First-principles data

[RPBE//r2SCAN+rVV10] initially bare rutile SnO2(110), after replacing 2.3 O per nm² by S, reaction O(surface) + 1/2 S2(g) → S(surface) + 1/2 O2(g), 1.29 nm² cell (remark: not checked against measurements; sensitive to the slab's thickness): ΔE_r averaged over coverage from 0 to this value = 1.13 eV
[rev-vdW-DF2//r2SCAN+rVV10] Ge(100)(2×1)-H (one H atop each dimer atom) with 6.3 Br per nm² substituted for H, reaction H(surface) + 1/2 Br2(g) → Br(surface) + 1/2 H2(g), 1.28 nm² cell (remark: r2SCAN+rVV10 missed its lab check on metals): ΔE_r averaged over coverage from 0 to this value = -1.27 eV
[RPA@PBEsol//r2SCAN+rVV10] initially bare tetragonal SrTiO3(001), SrO-ended, after replacing 14.9 O per nm² by S, reaction O(surface) + H2S(g) → S(surface) + H2O(g), 1.21 nm² cell (remark: not checked against measurements; a rebuilt layer, which a real surface needn't reach; the slab may be too thin): ΔE_r averaged over coverage from 0 to this value = 0.33 eV
[r2SCAN+rVV10] initially bare W(110), after adsorbing 7.1 I per nm², reaction HI(g) → I(surface) + 1/2 H2(g), 0.85 nm² cell (remark: this method missed its lab check): ΔE_r averaged over coverage from 0 to this value = -2.25 eV
[r2SCAN+rVV10] initially unpassivated molybdenum (211) surface with nitrogen adsorbed to an areal density of 4.1 atoms/nm², reaction N(g) → N(surface), 0.97 nm² cell (remark: this method missed its lab check; a rebuilt layer, which a real surface needn't reach; r2SCAN+rVV10's magnetism here may be an artefact): ΔE_r averaged over coverage from 0 to this value = -6.47 eV
[RPBE//r2SCAN+rVV10] structurally rearranged, initially clean (001) face of monoclinic ZrO2 that has adsorbed 2.8 HBr molecules per square nanometer, reaction HBr(g) → HBr(surface, split or whole), 1.07 nm² cell (remark: not checked against measurements; a rebuilt layer, which a real surface needn't reach): ΔE_r averaged over coverage from 0 to this value = -1.15 eV, mean reaction energy between 0.9 nm⁻² and this coverage = -0.81 eV
[r2SCAN+rVV10] F-covered cubic TaN(100) at a coverage of 10.4 F atoms/nm², starting from the clean surface, reaction F(g) → F(surface), 0.77 nm² cell (remark: not checked against measurements; r2SCAN+rVV10's magnetism here may be an artefact; the starting surface has a lower form): ΔE_r averaged over coverage from 0 to this value = -5.57 eV
[RPBE//r2SCAN+rVV10] initially bare Cu(100), after adsorbing 15.8 S per nm², reaction S(g) → S(surface), 1.01 nm² cell (remark: r2SCAN+rVV10 missed its lab check; a rebuilt layer, which a real surface needn't reach): ΔE_r averaged over coverage from 0 to this value = -3.41 eV
[RPBE//r2SCAN+rVV10] HBr-modified α-MoO3(010) (1.5 molecules/nm² adsorbed on the bare surface), reaction HBr(g) → HBr(surface, split or whole), 1.29 nm² cell (remark: not checked against measurements; the slab may be too thin): ΔE_r averaged over coverage from 0 to this value = 0.13 eV
[RPBE//r2SCAN+rVV10] initially unpassivated ruthenium (10-10) surface with chlorine adsorbed to an areal density of 4.4 atoms/nm², reaction Cl(g) → Cl(surface), 0.92 nm² cell (remark: r2SCAN+rVV10 missed its lab check; its electronic state is in doubt; r2SCAN+rVV10's magnetism here may be an artefact): ΔE_r averaged over coverage from 0 to this value = -3.52 eV
[r2SCAN+rVV10] surface obtained from bare rutile GeO2(110) by removing 1.9 O per nm² and incorporating 2 F for every O lost, reaction O(surface) + F2(g) → 2 F(surface) + 1/2 O2(g), 1.07 nm² cell (remark: not checked against measurements; sensitive to the slab's thickness): ΔE_r averaged over coverage from 0 to this value = -4.83 eV
[HSE06//r2SCAN+rVV10] GaAs(110) + 13.3 H/nm² (adsorbed on the bare surface), reaction 1/2 H2(g) → H(surface), 1.35 nm² cell (remark: r2SCAN+rVV10 missed its lab check on metals; a rebuilt layer, which a real surface needn't reach): ΔE_r averaged over coverage from 0 to this value = 0.02 eV, mean reaction energy between 11.8 nm⁻² and this coverage = 0.28 eV
[r2SCAN+rVV10] initially unpassivated tantalum (110) surface with oxygen adsorbed to an areal density of 6.5 atoms/nm², reaction O(g) → O(surface), 0.92 nm² cell (remark: this method missed its lab check): ΔE_r averaged over coverage from 0 to this value = -8.15 eV
[rev-vdW-DF2//r2SCAN+rVV10] β-Si3N4(0001) precovered with 6.0 F/nm² and 6.0 NH/nm², with 1.3 N/nm² each then replaced by 3 F, reaction N(surface) + 3 HF(g) → 3 F(surface) + NH3(g), 1.50 nm² cell (remark: not checked against measurements; a rebuilt layer, which a real surface needn't reach): ΔE_r averaged over coverage from 0 to this value = -2.29 eV, mean reaction energy between 0.7 nm⁻² and this coverage = -2.30 eV
[RPBE//r2SCAN+rVV10] rearranged form of bare C54-TiSi2(001), after adsorbing 7.7 Br per nm², reaction 1/2 Br2(g) → Br(surface), 1.57 nm² cell (remark: not checked against measurements; a rebuilt layer, which a real surface needn't reach): ΔE_r averaged over coverage from 0 to this value = -1.51 eV, mean reaction energy between 5.1 nm⁻² and this coverage = -0.61 eV
[r2SCAN+rVV10] initially bare Nb(110), after adsorbing 3.3 N per nm², reaction 1/2 N2(g) → N(surface), 0.92 nm² cell (remark: this method missed its lab check): ΔE_r averaged over coverage from 0 to this value = -3.12 eV, mean reaction energy between 1.1 nm⁻² and this coverage = -3.08 eV